cubic V6PtGe (vanadium platinum germanide) (space group Pm-3) by r2SCAN meta-GGA → ⟨q_Bader⟩(V) 0.62 e, ⟨q_Bader⟩(Pt) -2.33 e, ⟨q_Bader⟩(Ge) -1.42 e
Pd4AuSn (space group C2/m) by r2SCAN meta-GGA → ⟨q_Bader⟩(Pd) -0.16 e, ⟨q_Bader⟩(Au) -0.28 e, ⟨q_Bader⟩(Sn) 0.92 e